Simulation summary

Q: What does r2SCAN+rVV10 give for SrCu2Sn2 (space group C2/m)?
A: The crystallographic density Dx is 6.83 g/cc, the energy relative to the most stable decomposition products is 0 meV per atom, the energy of cohesion is 3.82 eV atom⁻¹ and the DOS at the Fermi level is 0.37 per eV per atom.

Q: What does HSE06 give for HfTe4 (space group P21/m)?
A: The theoretical Eg is 0.7 eV.